Computed values

r²SCAN on r²SCAN+rVV10 geometries run on H–Si(110) (one Si–H bond per top-layer atom), F atom (bonded to Si of the surface; accepting an H bond from N) of reacted NF3 (split into F2HN (with H from the slab, with no bond to the surface) and F (on Si)), coverage 0.80 per nm² (remark: other products may be lower) finished: atoms-in-molecules (AIM) charge on F in the ground state = -0.87 e, final-state Bader charge of F, including the core-hole charge = -0.07 e, increase in the adsorbate's Bader electron population with the core hole (an overestimate of the charge transfer) = 0.18
r²SCAN run on monoclinic HfO2 [P21/c], Y on Hf's site next to interstitial F, charge -2, atom: F with 2 Hf at 2.18 to 2.26 Å, 7 O at 2.32 to 2.78 Å and 1 Y at 2.43 Å, part of the defect finished: QTAIM atomic charge of F in the ground state = -0.80 e
r²SCAN on r²SCAN+rVV10 geometries run on silanol-terminated SiO2 (α-cristobalite, (101) face) with 4.9 single ≡Si–OH sites per nm², F atom (in F4W; bonded to W; accepting an H bond from O; one of 2 alike) of the adsorbed product of the step O-H* + O-WF5* → (O)2WF4* + HF (earlier: WF6 binds at O-H and loses F as HF), coverage 0.61 per nm² (remark: the product may have lower forms; less sure, as electrons probably drifted into a level that the hole pulls down) finished: final-state Bader charge of F, including the core-hole charge = 0.04 e, increase in the adsorbate's Bader electron population with the core hole (an overestimate of the charge transfer) = 0.27
r²SCAN on r²SCAN+rVV10 geometries run on pristine wurtzite ZnO(10-10), F atom (bonded to Mo; F-Mo 1.85 Å) of intact adsorbed MoF6, coverage 0.75 per nm² (remark: at best metastable, as a reacted form is lower; a bond of the surface opens; less sure, as electrons probably drifted into a level that the hole pulls down) finished: final-state Bader charge of F, including the core-hole charge = 0.05 e, increase in the adsorbate's Bader electron population with the core hole (an overestimate of the charge transfer) = 0.53
r²SCAN run on alpha-Al2O3, complex of an Y-for-Al substitution and a F-for-O substitution, charge -1, atom: F with 1 Al at 1.72 Å and 1 Y at 2.14 Å, part of the defect finished: QTAIM atomic charge of F in the ground state = -0.91 e